First-principles data

Calculations on SnPbCd2Rb4 [Amm2] with DFT (PBEsol) yield an elastic Debye temperature of 118.6 K.
Calculations on a neutral missing Au atom in ordered Cs1.5K0.5AuP [Pm] (32 atoms/cell) with r2SCAN+D3(BJ)-ATM (remark: doubtful: the moment doesn't fit the electron count, so bands are partly filled on this k-mesh) yield a net spin moment of the cell of 0.765 μB and a largest spin moment on one atom of 0.149 μB.
With r2SCAN meta-GGA, we obtain for a neutral missing O atom (4-fold site) in ordered SrZr0.5Ti0.5O3 [I4/m] (30 atoms/cell) (remark: doubtful: the moment doesn't fit the electron count, so bands are partly filled on this k-mesh) a net spin moment of the cell of 1.007 μB and a largest spin moment on one atom of 0.138 μB.
Calculations on Sr substituting for Cs in Cs2Ge3Te5 [C2/m] (1 in 6) with DFT (PBEsol) yield a substitution energy of -0.8 eV.